Calculated properties

formula; system; theory; remark; result
gaseous CH2FCHF2; name: 1,1,2-trifluoroethane; r²SCAN-D4//ωB97X-D3(BJ); -; adiabatic ionization energy 11.03 eV
gaseous GeCl2(OtBu); name: (tert-butoxo)dichlorogermanium; r²SCAN-D4//ωB97X-D3(BJ); "not checked against measurements; the ion is at best metastable"; adiabatic ionization energy 7.77 eV
gaseous Al(NEtMe)3; name: tris(ethylmethylamido)aluminium; ωB97M-V//ωB97X-D3(BJ); not checked against measurements; adiabatic ionization energy 7.34 eV
gaseous ReI4; name: rhenium tetraiodide; ωB97M-V//ωB97X-D3(BJ); not checked against measurements; "adiabatic ionization energy 7.63 eV; adiabatic electron affinity 3.67 eV"
gaseous GaCl2(NEt2); name: dichloro(diethylamido)gallium; ωB97M-V//ωB97X-D3(BJ); not checked against measurements; "adiabatic ionization energy 8.08 eV; adiabatic electron affinity 1.18 eV; anion vertical detachment energy 2.37 eV"
gaseous MnMe; name: methylmanganese; B2GP-PLYP-D3(BJ)//ωB97X-D3(BJ); "not checked against measurements; a ground state's spin is unsure"; "adiabatic ionization energy 6.59 eV; vertical electron affinity 0.76 eV; adiabatic electron affinity 0.80 eV"
gaseous Ni(CO)3; name: tricarbonylnickel; r²SCAN-D4//ωB97X-D3(BJ); the double hybrid and the other functionals disagree; adiabatic ionization energy 8.65 eV
gaseous ZnEtF; name: ethylfluorozinc; B2GP-PLYP-D3(BJ)//ωB97X-D3(BJ); not checked against measurements; adiabatic ionization energy 9.80 eV
gaseous GaCl(NEt2); name: chloro(diethylamido)gallium; PBE0-D3(BJ)//ωB97X-D3(BJ); "not checked against measurements; the ion is at best metastable"; adiabatic ionization energy 6.69 eV
gaseous Co(CO)(NO)(N2); name: carbonyl(dinitrogen)(nitrosyl)cobalt; B2GP-PLYP-D3(BJ)//ωB97X-D3(BJ); not checked against measurements; "adiabatic ionization energy 7.06 eV; vertical electron affinity 0.78 eV"
gaseous GaI3; name: gallium triiodide; B2GP-PLYP-D3(BJ)//ωB97X-D3(BJ); not checked against measurements; "adiabatic ionization energy 9.25 eV; adiabatic electron affinity 2.07 eV"
gaseous CuCl(NH2); name: amidochlorocopper; r²SCAN-D4//ωB97X-D3(BJ); "not checked against measurements; the double hybrid and the other functionals disagree"; "adiabatic ionization energy (the cation is rearranged) 9.92 eV; vertical electron affinity 2.21 eV; adiabatic electron affinity 2.31 eV; anion vertical detachment energy 2.72 eV"
gaseous LaH(NH2); name: amidohydridolanthanum; ωB97M-V//ωB97X-D3(BJ); not checked against measurements; adiabatic ionization energy 5.09 eV
gaseous PMe2(iPr); name: isopropyldimethylphosphine; r²SCAN-D4//ωB97X-D3(BJ); not checked against measurements; adiabatic ionization energy 7.35 eV
gaseous CCl2BrI; name: bromodichloroiodomethane; PBE0-D3(BJ)//ωB97X-D3(BJ); the ion is at best metastable; adiabatic ionization energy 9.39 eV
gaseous Co(CO)(NO)(PH3); name: carbonyl(nitrosyl)(phosphine)cobalt; r²SCAN-D4//ωB97X-D3(BJ); not checked against measurements; "adiabatic ionization energy 7.26 eV; vertical electron affinity 0.98 eV; adiabatic electron affinity 1.39 eV"